First-principles data

Task: estimate the RPBE//rev-vdW-DF2 result for the loss of one H atom from adsorbed BH3 to the Ir(211) surface, leaving BH2* and H*, at a boron precoverage of 3.7 atoms per nm² (slab cell with a surface area of 1.09 nm²) (remark: an adsorbed state may be short-lived; no saddle was found on the path; the top lies below the separated reactants or products).
Answer: peak energy of the proposed pathway relative to the adsorbed products at infinite separation -0.02 eV

Task: estimate the RPBE//rev-vdW-DF2 result for the surface reaction Si2H6(a) → 2 SiH3(a) on Si-terminated TaSi2 (10-12) precovered with 6.5 I per square nanometre (slab cell with a surface area of 1.53 nm²) (remark: the surface itself rearranges; the layer rearranges into a higher form than its reference, and a lower one may exist; an adsorbed state may be short-lived; the search may have missed a lower arrangement of the layer; no saddle, and the path may rise further).
Answer: peak energy of the proposed pathway relative to the adsorbed products at infinite separation 0.52 eV